Calculated properties

| compound | system | functional | remark | log k (base 10, k in s⁻¹) for the surface reaction from the adsorbed state at 250 °C |
|---|---|---|---|---|
| a-Si3N4 with 4.3 NH2/nm² and 4.3 NH/nm² | reaction [C11H19O2]* + HfCp(NMe2)3 → NMe2* + [C11H19O2]Hf(C5H5)(NMe2)2 (HfCp(NMe2)3 = (cyclopentadienyl)tris(dimethylamido)hafnium) at a full inhibitor layer of 2,2,6,6-tetramethyl-3,5-heptanedione (enol) (bound by Hthd + NH2* → C11H19O2* + NH3; 1.7 per nm²), surface cell area 1.16 nm², p = 10 Pa | transition-state theory on ωB97M-V//r2SCAN+rVV10 | not checked against measurements; from a constrained structure, not a true saddle; its edge-sharing tetrahedra may be unusually reactive; one patch of a glass that a learned potential made; the slab has a lower form; with estimated vibrations | -60.8 |